DFT results

compound	space group	method	result
TaW8	I4/mmm	DFT-r2SCAN	Fermi-level density of states g(E_F) in the presence of SOC 0.34 per eV per atom; cohesion energy calculated with SO coupling 7.64 eV/atom
weberite-type Ag2NiCrF7	-	r2SCAN+U	conduction-band effective mass 2.40 m_e